* Hg5SSe4 in I-4: DFT (r2SCAN) lowest zone-center optical phonon frequency (negative if imaginary) 19.00 1/cm
* Al₂Mg₆La in P4/mmm: DFT (PBEsol) B_0 46 GPa
* Co₃Fe₂Mn in P4/mmm, (110)-plane biaxial strain: +1.2%: MACE-MPA-0 (machine-learned potential) strain-induced change in total energy 4.107 meV/atom, avg. in-plane stress (+ = tension) 4.556 GPa
* Ca2CuO2Cl in R-3m: TPSS theoretical energy gap 2.90 eV
* Sr₃CaS₄ in P4/mmm, (100)-plane biaxial strain: -1.5%: r²SCAN+D3(BJ)-ATM static dielectric constant κ 10.7
* alpha-RbN3 in I4/mcm: r²SCAN+D3(BJ)-ATM cell volume per atom 18.3 Å^3/atom
* Mo₄W₅ in I4/mmm, (100)-plane biaxial strain: -3%: EAM (force field) strain-induced change in total energy 48.05 meV/atom, avg. in-plane stress (+ = tension) -16.08 GPa
* BiBa₃O in Pm-3m: DFT (LDA) theoretical energy gap 0.00 eV
* Al₂CO in R-3m, (10-10)-plane biaxial strain: +2.25%: DFT (r2SCAN) strain perpendicular to the (10-10) plane -1.040 %
* Gd₂Si₂O₇ in C2/m: DFT (r2SCAN) (remark: doubtful) electron band mass 1.69 m₀
* GaYSc₂N₄ in R3m: r²SCAN+D3(BJ) lowest zone-center optical phonon frequency (negative if imaginary) 93.92 1/cm, average high-frequency dielectric constant 8.837, orientationally averaged refractive index in the long-wavelength limit 2.973
* Ti2SnN in R3m: DFT (r2SCAN) theoretical energy gap 0.00 eV
* Sr₂SbSnAs in P2₁/m: r²SCAN+D3(BJ) theoretical E_g (direct) 0.812 eV
* Sn₈S₃SeTe₄ in R-3m: MS0 (remark: doubtful: it includes the strain energy of another functional's geometry) ΔE_f -0.27 eV atom⁻¹
* GaZnAu in P-62m: hybrid DFT (HSE06) electronic density of states near the Fermi level (within about 0.2 eV) 0.248 states/eV per atom
* VNb₂Ti in F-43m: HSE12s cell volume per atom 16.4 Å^3/atom
* SnPb₃MgS₅ in R3m, -3.6% axial strain in the [0001] direction: PET-OMAD-S (machine-learned potential) cell volume per atom 23.4 Å^3/atom
* AlBAs2 in P-4m2, -0.5% biaxial strain in the (001) plane: AM05 cell volume per atom 17.9 Å^3/atom
* ThAgLiCs₂O₄ in Cm: DFT (r2SCAN) (remark: without LO-TO splitting) highest optical phonon frequency at Γ 592 1/cm
* MgCdHgZnSe4 in Pm: MACE-MPA-0 (machine-learned potential) (remark: without LO-TO splitting) highest optical phonon frequency at Γ 260 1/cm
* FrKBr2 in R-3m: PET-MAD-S 1.6+D3(BJ) (machine-learned potential) B_0 13 GPa
* AuNb₄SiC₂ in P-6m2: PET-MAD-S 1.6 (machine-learned potential) ΔE_f -0.55 eV atom⁻¹
* InTlBr₃ in R3: DFT (r2SCAN) B_0 15 GPa
* HfSSe in P3m1: rVV10 lowest zone-center optical phonon frequency (negative if imaginary) 18.66 1/cm